With DD-PBE0 on HSE06 geometries, we obtain for the v_Ge defect in diamond-cubic germanium (Fd-3m) (at the measured lattice, charge -3, spin 1/2, about C1 symmetry, nucleus: Ge with 4 Ge at 2.46 to 2.53 Å, 2.53 Å from the atom with the most spin) (remark: probably depends on the cell's size; sensitive to the k-mesh; rough, as it's sensitive to the k-mesh; the isotropic part lacks core polarization) an isotropic component of the germanium-73 hyperfine tensor of -18.3 MHz and a b(⁷³Ge) (hyperfine tensor with A∥ = a + 2b) of -2.67 MHz.